second transition state for Zr–O bond cleavage in Zr(OH)3-OZr(OH)3 (ZrO2 cluster model) by HF in aqueous solution, 2 further explicit waters, etchant at 1 mol/L, a path on which the metal first binds the new group; at this point: H transfer by B3LYP-D4/C-PCM => r(Zr–O_leaving) 2.178 Å, absolute value of the imaginary frequency 1225 cm^-1
transition state 3 of the Zr(OH)3-OZr(OH)3 + HF2⁻ reaction in water (Zr–O scission pathway, cluster model of ZrO2), no further explicit waters, etchant at 1 mol/L, a path on which the metal first binds the new group; at this point: H transfer by B3LYP-D4/C-PCM => r(Zr–O_leaving) 2.329 Å, absolute value of the imaginary frequency 1207 cm^-1